[linear response in LDA] Ti4CN3 [R-3m]: largest Stoner factor = 0.40
[r2SCAN, for the best-conducting or the mean polarisation] tetragonal trivanadium silicide [P4_2/n] (remark: above a zero of ε1 at 0.62 eV that is too damped to count): energy of the lowest plasmon for the best-conducting or the mean polarisation = 20.40 eV
[DFT (PBEsol)] AlNb3N4 [Pm-3m]: volume = 10.2 Å³ per atom
[r2SCAN+U] trigonal K2Fe2O(BO3)2 [P321]: largest atomic moment = 3.71 μB, magnetisation = 0.00 T, lead of parallel spins over the best other order = -140 meV per magnetic atom